* H transfer from adsorbed H₂O to the surface, leaving adsorbed OH, on Rh(111) already bearing 1.9 MeCp ligands per square nanometer, surface cell area 1.57 nm²: harmonic transition-state theory on RPBE//rev-vdW-DF2 decadic logarithm of the forward rate coefficient in s⁻¹ at 200 °C 2.4, decadic logarithm of the forward rate coefficient in s⁻¹ at 300 °C 4.0, decadic logarithm of the forward rate coefficient in s⁻¹ at 400 °C 5.1, 300 °C reverse rate constant per site at unit coverages, log10(k/s⁻¹) 8.2, log₁₀ of the reaction probability per gas-surface collision at 300 °C, without blocking by the layer -9.4
* the reaction HCOOH* → COOH* + H* on Ir(111) precovered with 1.9 hfac per nm², 1.61 nm² cell, hfac: hexafluoroacetylacetonate: harmonic transition-state theory on r²SCAN+rVV10//rev-vdW-DF2 (remark: the same calculation in rev-vdW-DF2 missed its lab check on clean surfaces' barriers) decadic logarithm of the forward rate coefficient in s⁻¹ at 200 °C 5.9, decadic logarithm of the forward rate coefficient in s⁻¹ at 300 °C 7.0, decadic logarithm of the forward rate coefficient in s⁻¹ at 400 °C 7.7, 300 °C reverse rate constant per site at unit coverages, log10(k/s⁻¹) 0.5
* the reaction CH3CH(CH3)OH* → CH3C(CH3)OH* + H* on Ru(0001) precovered with 2.9 CH2CHCH2 per nm², 1.02 nm² cell: harmonic transition-state theory on rev-vdW-DF2 (remark: this method missed its lab check on clean surfaces' barriers; may be too fast, as any rise to the separated fragments isn't counted) decadic logarithm of the forward rate coefficient in s⁻¹ at 200 °C 3.3, decadic logarithm of the forward rate coefficient in s⁻¹ at 300 °C 4.9, decadic logarithm of the forward rate coefficient in s⁻¹ at 400 °C 6.0